First-principles data

With LDA, we obtain for Ga2SeTe (#164) (remark: doubtful: the gap is so narrow that the bands may be inverted) a mean electron effective mass of 0.05 m_e.
With r2SCAN+D3(BJ), we obtain for HfS5SeSn2 (#8) a mean electron effective mass of 0.70 m_e.
Calculations on AgF4La (#166) with PBEsol yield a mean electron effective mass of 0.60 m_e.
Calculations on an atomically thin sheet of SSeW (#164) (1-layer) with PBE+D3(BJ) (remark: doubtful) yield a mean electron effective mass of 0.63 m_e.
Calculations on Bi2Li9Sb (#71) with PBEsol (remark: doubtful) yield a mean electron effective mass of 0.36 m_e.
With PBEsol, we obtain for Al2SbAs (Pmn21) a mean electron effective mass of 0.35 m_e.
Calculations on B6NP5 (#157) with LDA yield a mean electron effective mass of 0.34 m_e.
With r²SCAN, we obtain for Cd4MgSe3Te5Zn3 (#6) a mean electron effective mass of 0.12 m_e.
With PBE+D3(BJ), we obtain for an atomically thin sheet of SSeSn (#8) (1-layer) (remark: doubtful) a mean electron effective mass of 0.35 m_e.
With rev-vdW-DF2, we obtain for an atomically thin sheet of lead dibromide (#62) (N = 2 layers) a mean electron effective mass of 0.32 m_e.
With r2SCAN+D3(BJ), we obtain for an atomically thin sheet of S3SeSn2 (#8) (N = 2 layers) (remark: doubtful) a mean electron effective mass of 0.38 m_e.
Calculations on Mn3ZnF8 (P2/m) with LDA+U yield a mean electron effective mass of 0.48 m_e.
With PBE+D3, we obtain for zinc telluride a mean electron effective mass of 0.08 m_e. When it is measured, the electron mass is 0.12 m_e (average weighted mass).
With SCAN, we obtain for Al2LuO6Y (#155) a mean electron effective mass of 1.11 m_e.
With PBEsol, we obtain for Co4Nb4PbSn3 (#215) (remark: doubtful) a mean electron effective mass of 1.38 m_e.
Calculations on Ge2Sb4SeTe7 (#8) with r2SCAN+rVV10 (remark: doubtful: the gap is so narrow that the bands may be inverted) yield a mean electron effective mass of 0.19 m_e.
Calculations on an atomically thin sheet of beta-CdH2O2 (N = 3 layers) with rev-vdW-DF2 yield a mean electron effective mass of 0.31 m_e.
Calculations on As4GeO2Si3 (#1) with PBEsol yield a mean electron effective mass of 0.33 m_e.
With PBE+D3, we obtain for SiGe3N4O2 (P1) a mean electron effective mass of 0.39 m_e.
Calculations on BeCdP4Sn2 (#82) with PBE yield a mean electron effective mass of 0.10 m_e.
Calculations on a sheet of InS (C2/m) (2 layers) with PBE+D3(BJ) (remark: doubtful) yield a mean electron effective mass of 0.40 m_e.
Calculations on 2H-tin(IV) sulfide (#164) with PBE+D3 yield a mean electron effective mass of 0.38 m_e.
Calculations on a sheet of InGaS2 (P-3m1) (2 layers) with r2SCAN+rVV10 yield a mean electron effective mass of 0.22 m_e.
Calculations on CsF4N4RbRe2 (#5) with PBEsol (remark: doubtful) yield a mean electron effective mass of 0.48 m_e.
Calculations on Al2AsGa2Sb3 (#42) with PBE (remark: doubtful: the gap is so narrow that the bands may be inverted) yield a mean electron effective mass of 0.11 m_e.
With PBE, we obtain for Ge3N8Sn3 (#5) a mean electron effective mass of 0.10 m_e.
With r²SCAN, we obtain for CuLiS (#131) a mean electron effective mass of 0.15 m_e.
Calculations on Sn4SeS3 (Pm) with rev-vdW-DF2 yield a mean electron effective mass of 0.21 m_e.
With WC, we obtain for Al2Ga2GeO8 (#12) a mean electron effective mass of 0.33 m_e.
Calculations on an atomically thin sheet of BiSb5Te9 (#8) (N = 2 layers) with PBE+D3(BJ) yield a mean electron effective mass of 0.09 m_e.
With PBE, we obtain for Li4SSe (#166) a mean electron effective mass of 0.39 m_e.
With PBE, we obtain for AgCl6CsInK (#216) a mean electron effective mass of 0.27 m_e.